compound & symmetry & system & method & remark & result & observed \\
\hline
monoclinic lithium indium oxide (LiInO$_2$) & P2 & - & r²SCAN & - & net magnetic moment μ 0.00 μB per atom & - \\
trigonal V$_2$Tc$_2$CoSi & P$\bar{3}$m1 & - & r²SCAN & - & theoretical density 8.36 g/cm^3; energy relative to the most stable decomposition products 23 meV atom⁻¹; cohesive energy (E$_{coh}$) 5.69 eV atom⁻¹; total density of states (TDOS) at E$_F$ 0.32 per eV per atom & - \\
Ba3VSe5 & P63/mcm & - & r2SCAN+rVV10 & the magnetic order is undecided & net magnetic moment μ 0.26 μB per atom & - \\
rhombohedral Pd$_2$GaSn$_3$ & R$\bar{3}$m & (10$\bar{1}$4) surface plane & r²SCAN & - & surface energy γ 0.59 J m-2 & - \\
orthorhombic NaAgMoO$_4$ & Imma & (301) surface plane & r²SCAN & may be polar & surface energy γ 0.53 J m-2 & - \\
monoclinic hafnium pyrovanadate (HfV$_2$O$_7$) & C2/c & - & r²SCAN & - & theoretical band gap E$_g$ 3.03 eV & - \\
monoclinic Mg$_{30}$SiTe$_{32}$ & Cm & - & r2SCAN+rVV10 & - & theoretical density 3.82 g/cm^3; energy relative to the most stable decomposition products 28 meV atom⁻¹; cohesive energy (E$_{coh}$) 3.17 eV atom⁻¹ & - \\
orthorhombic ZnBeSe$_2$ & Pna2$_1$ & - & HSE & - & V/N 19.9 Å³/atom & - \\
rhombohedral La$_{13}$Nd$_6$O$_{28}$ & R3m & - & r²SCAN & - & theoretical density 6.79 g/cm^3; energy relative to the most stable decomposition products 32 meV atom⁻¹ & - \\
monoclinic Ca$_2$TiVO$_6$ & P2$_1$/c & - & HSE & - & theoretical direct band gap 2.13 eV; theoretical density 4.19 g/cm^3; energy relative to the most stable decomposition products 18 meV atom⁻¹ & - \\
monoclinic Na$_2$BeSiSe$_4$ & Pc & - & r²SCAN & - & energy separation to the next conduction band at the CBM 0.21 eV; closest approach in energy of the top valence band to the next lower band around the VBM 0.04 eV; effective hole mass m$_h$* along the direction of smallest mass 0.53 m_0; hole effective mass in the heaviest direction 4.95 m_0; depth of the highest opposite-spin valence state below the valence band maximum 0.00 eV; splitting between the top two valence bands at the VBM 0.13 eV & - \\
rhombohedral Fe$_3$CoSi$_4$ & R3 & - & r²SCAN & - & incompressibility 222 GPa & - \\
hexagonal Hf$_2$Pd$_4$Pt$_9$ & P6$_3$/mcm & - & r²SCAN & - & V/N 15.6 Å³/atom & - \\
monoclinic BaLa$_5$Hf$_{12}$N$_{18}$ & C2/m & - & r²SCAN & - & formation enthalpy -1.80 eV atom⁻¹ & - \\
monoclinic TiGe$_3$Si$_8$N$_{16}$ & Pm & - & HSE & - & theoretical direct band gap 3.56 eV; theoretical E$_g$^SOC 3.37 eV; theoretical density 3.82 g/cm^3; energy relative to the most stable decomposition products 39 meV atom⁻¹ & - \\
ScZrN2 & P4/mmm & - & r²SCAN & - & net magnetic moment μ 0.00 μB per atom & - \\
orthorhombic La$_2$Ni$_2$Se & Cmmm & (010) surface plane, NM calculation & r²SCAN & - & E$_{vac}$ − E$_F$ 3.60 eV & - \\
cubic TaWMn$_2$ & Fm$\bar{3}$m & - & GGA-PBEsol & - & theoretical band gap E$_g$ 0.00 eV & - \\
orthorhombic Nb$_{36}$O$_{37}$ & Cmmm & - & r²SCAN & - & incompressibility 259 GPa & - \\
rock-salt SrO & Fm-3m & - & an optimally tuned hybrid with spin-orbit coupling & - & theoretical band gap E$_g$ 5.72 eV & band gap = 6.0 eV \\
orthorhombic SrGeN$_2$ & Pbca & - & r²SCAN & - & net magnetic moment μ 0.00 μB per atom & - \\
monoclinic LuGaZrSn$_4$O$_{13}$ & C2/m & - & HSE & - & theoretical direct band gap 3.66 eV; theoretical density 6.63 g/cm^3 & - \\
monoclinic IrSiAsP & P2$_1$/c & - & r²SCAN & - & theoretical density 8.02 g/cm^3; energy relative to the most stable decomposition products 66 meV atom⁻¹; cohesive energy (E$_{coh}$) 5.04 eV atom⁻¹ & - \\
orthorhombic RuSiAsP & Pnma & - & r²SCAN & - & modulus of elasticity in shear 116 GPa; Young's modulus 278 GPa & - \\
orthorhombic CuScO$_3$ & Pnma & - & r²SCAN & - & net magnetic moment μ 0.00 μB per atom & - \\
tetragonal Cd$_2$PI & I$\bar{4}$2d & - & r²SCAN & - & modulus of elasticity in shear 12 GPa; Young's modulus 31 GPa & - \\
triclinic Cs$_7$Zn$_{12}$InSe$_{16}$ & P1 & neutral missing zinc atom (V$_{Zn}$) & r2SCAN+rVV10 & - & net magnetic moment of the vacancy supercell relative to the pristine supercell 0.00 μ_B & - \\
trigonal tungsten hexaazide (W(N$_3$)$_6$) & P$\bar{3}$ & (2$\bar{1}$$\bar{1}$1) surface plane & r2SCAN+rVV10 & perhaps lowered by a distortion & surface energy γ 0.14 J m-2 & - \\
tetragonal Sc$_4$SbO$_4$(AsO$_4$)$_3$ & P$\bar{4}$m2 & (210) surface plane & r²SCAN & - & surface energy γ 0.90 J m-2 & - \\
tetragonal Ag$_2$HgGeS$_4$ & I$\bar{4}$2m & - & the study of doping limits (r2SCAN, against HSE06's band edges) & - & p-type Fermi level limit above E$_v$ 0.38 eV; n-type doping limit below the CBM 0.10 eV & - \\
ScFe3Si2 & P6/mmm & (21-32) surface & r²SCAN & - & surface energy γ 2.24 J m-2 & - \\
Ni2PtSi6 & C2/c & - & r²SCAN & - & theoretical density 6.32 g/cm^3; energy relative to the most stable decomposition products 27 meV atom⁻¹; cohesive energy (E$_{coh}$) 5.14 eV atom⁻¹; total density of states (TDOS) at E$_F$ 0.27 per eV per atom & - \\